compound	space group	case	theory	result	experiment
weberite-type La3O7Ta (101) surface	Cmcm	-	r2SCAN	ionization potential 5.89 eV	-
cubic Fe4GaS8	F-43m	-	r2SCAN+rVV10	formation energy -0.49 eV/atom	-
orthorhombic Ba2O7Ta2	Cmcm	-	r2SCAN	formation energy -3.29 eV/atom	-
triclinic Br12Hf2SiZr4 (010) surface	P-1	-	r2SCAN+rVV10	ionization potential 3.52 eV	-
kyanite (Al2O5Si)	-	-	HSE06	calculated least direct gap 7.83 eV; density 3.67 g/cm³; energy above competing phases 12 meV/atom	band gap = 9.4 eV (kyanite, 300 K, normal-incidence specular reflectance), density = 3.6 g/cm³ (kyanite)
CsPd2As2	C2/m	(001) surface	r2SCAN	surface energy 0.30 J/m2	-
hexagonal Mg2Si2TeY2	P6_3/mmc	-	r2SCAN+rVV10	formation energy -0.85 eV/atom	-
tetragonal PdScZr	P4/nmm	H_i defect	r2SCAN	binding energy of one added H atom 1.07 eV; volume that one added H atom takes up 2.2 Å³; change of the cell's net moment with one H atom added -0.74 μB	-